r²SCAN+rVV10 run on C15 Laves phase BaPd2 (Fd-3m, no. 227) finished: volume per atom = 21 Å³ per atom
HSE run on Y2CoPdC (P4/mmm, no. 123) finished: calculated electronic band gap = 0.0 eV